Computed values

In the lab, LaAs (Fm-3m) shows a = 6.13 Å (NaCl type (B1)). With DFT (PBE), we obtain for rock-salt LaAs (Fm-3m) a ρ of 5.988 g/cm³, a mean nearest-neighbour distance of 3.095 Å, a lattice constant a of 6.190 Å and an avg. NN distance at the As site (6 neighbors) of 3.095 Å. With DFT (PBEsol), we obtain for InAlAs2 (P4/mmm) a ρ of 5.895 g/cm³, a mean nearest-neighbour distance of 2.730 Å, a lattice constant a of 3.879 Å, a c of 5.460 Å and an avg. NN distance at the In site (6 neighbors) of 2.739 Å. In the lab, MgS (F-43m) shows a = 5.62 Å (zincblende). In the lab, MgS (Fm-3m) shows a density of 2.68 g/cm³ (pycnometry). With DFT (PBEsol), we obtain for zincblende magnesium sulfide a ρ of 2.076 g/cm³, a mean nearest-neighbour distance of 2.446 Å, a lattice constant a of 5.649 Å and a d_min(Mg–any atom) of 2.446 Å. With DFT (PBE), we obtain for tetragonal ordered Zr0.5Ti0.5Ge (P4/mmm, No. 123) a ρ of 6.147 g/cm³, a mean nearest-neighbour distance of 2.676 Å, a lattice constant a of 3.788 Å, a c of 5.352 Å and a d_min(Ti–any atom) of 2.676 Å.